{"compound": "zinc-blende boron arsenide", "system": "(V_B + H_i) complex, charge -2, atom: As with 3 B at 2.07 Å, 2.0 Å from the defect", "method": "HSE06 ΔSCF on r2SCAN geometries", "remark": "such values missed their lab check", "binding-energy shift of the As 3d photoemission peak from its position in the defect-free material [eV]": -2.17}
{"compound": "gallium arsenide", "system": "point defect Hf_Ga, charge +1, atom: As with 3 Ga at 2.48 Å and 1 Hf at 2.57 Å, 2.6 Å from the defect", "method": "PBEsol ΔSCF on r2SCAN geometries", "remark": "such values missed their lab check; one k-point can split like atoms by about 0.3 eV", "binding-energy shift of the As 3d photoemission peak from its position in the defect-free material [eV]": 0.10}
{"compound": "CuAu-I ordered In0.5Ga0.5As", "system": "(C_As + H_i) complex, In and Ga in alternate (001) planes (the real alloy is mostly random), charge 0, atom: As with 2 Ga at 2.41 to 2.51 Å and 2 In at 2.65 to 2.66 Å, 3.4 Å from the defect", "method": "PBEsol ΔSCF on r2SCAN geometries", "remark": "such values missed their lab check; one k-point can split like atoms by about 0.3 eV", "binding-energy shift of the As 3d photoemission peak from its position in the defect-free material [eV]": 0.18}
{"compound": "diamond cubic Si", "space_group": "Fd-3m", "system": "As on Si's site next to B on Si's site, charge 0, atom: As with 1 B at 2.19 Å and 3 Si at 2.44 Å, part of the defect", "method": "r2SCAN ΔSCF", "remark": "such values missed their lab check; one k-point can split like atoms by about 0.3 eV", "As 3d BE shift referenced to the arsenic-on-silicon defect with charge +1 [eV]": -0.38, "initial-state As 3d binding-energy shift with respect to the As_Si defect with charge +1 [eV]": -0.37, "As 3d XPS shift due to final-state effects (referenced to arsenic substituting for silicon in the +1 charge state) [eV]": -0.01}
{"compound": "As-terminated In0.5Ga0.5As(001)/Al2O3 heterostructure", "system": "As atom (bonded to 1 As at 2.55 Å, 1 Ga at 2.59 Å and 1 In at 2.76 Å; 0.0 Å from the defect's centre; 0.9 Å into the In0.5Ga0.5As from the interface) at an As dangling bond (backed by one Al, one Ga and one In) (charge +1; 0.9 Å into the In0.5Ga0.5As from the interface) in a stack", "method": "PBEsol ΔSCF on HSE06 geometries", "remark": "atoms' shifts narrowly missed their lab check; one small model of the interface; the alloy is an ordered stand-in; atoms move off their sites; the defect has rebonded away from its first site", "As 3d XPS chemical shift relative to the average binding energy inside defect-free In0.5Ga0.5As [eV]": 0.62, "arsenic 3d chemical shift excluding final-state screening, referred to the average photoemission line inside the In0.5Ga0.5As without the defect [eV]": 0.75, "core-hole screening term in the arsenic 3d photoemission shift from the mean line inside the In0.5Ga0.5As before the defect is introduced [eV]": -0.13}
{"compound": "alpha-quartz silica", "system": "(As_Si + N_O) complex, charge 0, atom: As with 1 N at 1.66 Å and 3 O at 1.72 to 1.73 Å, part of the defect", "method": "HSE06 ΔSCF on r2SCAN geometries", "remark": "such values missed their lab check", "As 3d BE shift referenced to the arsenic-on-silicon defect with charge +1 [eV]": -2.50}